Simulation summary

formula; case; method; remark; result
near-interface oxygen vacancy in a-HfO2/a-In3GaZn2O8; interface 2, depth 5.5 Å into a-HfO2, first shell of 3 Hf, Fermi energy at the a-In3GaZn2O8 VBM, molecular O2 as reference; r2SCAN; "one site in one model; not converged with the cell's size; a lower structure may be missing; not checked against measurements"; defect formation energy in charge state +2 0.09 eV
bare Pt(111); one impact of a neutral 4 eV Xe atom, incident at 45° from the normal, on a line that passes 1.71 Å from Pt at the top and 0.47 Å from Pt at the top, slab at 0 K, depths below the host's highest atom, negative above it; r²SCAN molecular dynamics; one trajectory, not a mean; "E_k(slab) after 1.3 fs 0.00 eV; E_k(slab) after 27.2 fs 0.00 eV; E_k(slab) after 53.7 fs 0.00 eV; E_k(slab) after 80.2 fs 0.00 eV; E_k(slab) after 107.2 fs 0.01 eV; E_k(slab) after 136.2 fs 0.15 eV"